formula & space group & system & theory & remark & result \\
\hline
vanadium cadmium bromide V$_2$CdBr$_6$ & - & neutral vacancy on the Br sublattice (next to 1 Cd and 2 V) in a sheet, 27 atoms per supercell & PBEsol+U & not the ground state & net spin moment of the cell 17 μB; largest spin moment on one atom 2.699 μB \\
InGa3N4 & P3m1 & neutral Ga vacancy (site 1 of 6), 48-atom cell & vdW-DF-C09 & doubtful: the moment doesn't fit the electron count, so bands are partly filled on this k-mesh & net spin moment of the cell 2.834 μB; largest spin moment on one atom 0.582 μB \\
Mg2InPN4 & Pmn21 & Ge substituting for In, 1 in 8 & TM & - & net spin moment of the cell 0.925 μB; largest spin moment on one atom 0.200 μB \\
rock-salt PbTe & Fm-3m & Pt substituting for Pb, 1 in 16 & PBEsol & doubtful & net spin moment of the cell 0.497 μB; largest spin moment on one atom 0.102 μB \\
BaB$_2$SnO$_6$ & R$\bar{3}$, rhombohedral & Nb dopant on a Sn site, 1 in every 4 substituted & AM05 & - & net spin moment of the cell 1 μB; largest spin moment on one atom 0.714 μB \\
YSeF & P-6m2 & As substituting for Se, 5.56% As & r2SCAN & - & net spin moment of the cell 1 μB \\
D03 Fe$_3$Ga & Fm$\bar{3}$m, cubic & Cu dopant on a Fe site (next to 8 Fe), 1 in every 24 substituted & PBEsol & doubtful & net spin moment of the cell 44.91 μB \\
ordered Ba$_{0.75}$Ca$_{0.25}$Se & Cmmm, orthorhombic & As dopant on a Se site (next to 5 Ba and 1 Ca), 1 in every 16 substituted & PBEsol & - & net spin moment of the cell 1 μB \\
BeZnS2 & I-42d & neutral Be vacancy, 32-atom cell & TASK & doubtful: the moment doesn't fit the electron count, so bands are partly filled on this k-mesh & net spin moment of the cell 0.503 μB; largest spin moment on one atom 0.057 μB \\
MgLa2GeO6 & R-3 & Bi substituting for Ge, 1 in 7 & WC & - & net spin moment of the cell 1 μB; largest spin moment on one atom 0.204 μB \\
InGaAl2N4 & I-42m & neutral Ga vacancy, 32-atom cell & PBEsol & - & net spin moment of the cell 3 μB; largest spin moment on one atom 0.510 μB \\
La-Ru-Al compound La$_5$Ru$_3$Al$_2$ & I2$_1$3, cubic & Fe dopant on a Ru site, 1 in every 12 substituted & PBE0 & - & net spin moment of the cell 2 μB; largest spin moment on one atom 2.721 μB \\
rubidium tellurate & I4/mmm, tetragonal & neutral F interstitial, 35 atoms per supercell & MS-B86bl & - & net spin moment of the cell 1 μB; largest spin moment on one atom 0.138 μB \\
Cs-Sr-Bi compound CsSrBi & P4/nmm, tetragonal & K dopant on a Sr site, 1 in every 8 substituted & r2SCAN & doubtful & net spin moment of the cell 1 μB \\
potassium lithium lead oxide K$_2$Li$_2$PbO$_4$ & C2/m, monoclinic & neutral vacancy on the Li sublattice, 27 atoms per supercell & HLE17 & - & net spin moment of the cell 1 μB; largest spin moment on one atom 0.734 μB \\
LiTlZnSe2 & P3m1 & Sb substituting for Se (next to 1 Li and 3 Zn), 1 in 12 & LDA & doubtful & net spin moment of the cell 0.000 μB; largest spin moment on one atom 0.000 μB \\